{"compound": "ordered Cs0.5K0.5Cl0.5I0.5", "space_group": "R3m", "method": "HSE06@PBE", "calculated energy band gap [eV]": 4.71}